CI4 in I-42m by HSE06 -> calculated minimum direct band gap 1.84 eV
Ga2OF2 in C2/c by HSE06 -> calculated minimum direct band gap 5.63 eV
TlAgTe in P4/nmm by HSE06 -> calculated minimum direct band gap 1.57 eV
BiSbSe2S in R3m by HSE06 -> calculated minimum direct band gap 0.55 eV
KY(CN2)2 in R-3m by HSE06 -> calculated minimum direct band gap 4.37 eV
Bi2(CO3)2(SO4) in P-42_1m by r2SCAN -> calculated minimum direct band gap 4.67 eV, calculated fundamental gap including spin–orbit effects 3.80 eV
NaGaOSe in P6_3/m by HSE06 -> calculated minimum direct band gap 3.64 eV
CdO in P4_2/mnm by HSE06 -> calculated minimum direct band gap 1.10 eV, ρ 6.25 g cm⁻³, energy above the lowest-energy combination of other phases 35 meV atom⁻¹ [experiment: CdO (Fm-3m): smallest direct gap 2.2 eV, density 8.15 g/cm³ (293 K, crystalline)]
HgZn4Te5 in I-4 by HSE06 -> calculated minimum direct band gap 1.78 eV
CuZnGeSi2As5 in P1 by HSE06 -> calculated minimum direct band gap 1.17 eV, energy above the lowest-energy combination of other phases 10 meV atom⁻¹
RbK(IO3)2 in R3m by HSE06 -> calculated minimum direct band gap 3.82 eV
Ca2MgF6 in P312 by HSE06 -> calculated minimum direct band gap 9.12 eV
ordered Ga0.5Al0.5F2 in C2/c by HSE06 -> calculated minimum direct band gap 4.60 eV
AgGaSiS4 in I-4 by HSE06 -> calculated minimum direct band gap 3.86 eV
LaO(ClO2) in Pcca by r²SCAN+rVV10 -> calculated minimum direct band gap 3.07 eV
Cs2Tl2V2O7 in P-3m1 by HSE06 -> calculated minimum direct band gap 3.47 eV
Hg3Se2Br2 in P-4m2 by HSE06 -> calculated minimum direct band gap 0.82 eV [experiment: Hg3Se2Br2 (C2/m): band gap 2.22 eV (direct)]
SbSeBr in Pnma by HSE06 -> calculated minimum direct band gap 2.11 eV
Pb2O(SeO4) in C2/m by HSE06 -> calculated minimum direct band gap 4.10 eV, calculated fundamental gap including spin–orbit effects 3.78 eV, ρ 6.97 g cm⁻³, energy above the lowest-energy combination of other phases -16 meV atom⁻¹
BC2N in Pmm2 by r2SCAN -> calculated minimum direct band gap 2.17 eV
Li3CuCl4 in Pm-3m by HSE06 -> calculated minimum direct band gap 4.43 eV
CuInSi2As4 in I-4 by r²SCAN+rVV10 -> calculated minimum direct band gap 0.97 eV
In2Sn17 in P1 by HSE06 -> calculated minimum direct band gap 1.07 eV
Na2MgSiS4 in C2 by HSE06 -> calculated minimum direct band gap 4.61 eV
AuAlO2 in I-4m2 by HSE06 -> calculated minimum direct band gap 3.31 eV
AgI in Cmcm by HSE06 -> calculated minimum direct band gap 1.97 eV [experiment: AgI (wurtzite, P63mc): band gap 2.8 eV (300 K)]
CaMgNiH4 in P2_13 by HSE06 -> calculated minimum direct band gap 2.99 eV
YSnSbO6 in P312 by HSE06 -> calculated minimum direct band gap 5.24 eV, ρ 6.03 g cm⁻³, energy above the lowest-energy combination of other phases 11 meV atom⁻¹
MoO2Cl2·H2O in P2_1/m by r2SCAN -> calculated minimum direct band gap 2.72 eV
LiHgSI in Pna2_1 by HSE06 -> calculated minimum direct band gap 3.49 eV, calculated fundamental gap including spin–orbit effects 3.29 eV
Na2TlBO3 in Pmmn by r2SCAN -> calculated minimum direct band gap 3.04 eV
KSnP in P3m1 by HSE06 -> calculated minimum direct band gap 1.53 eV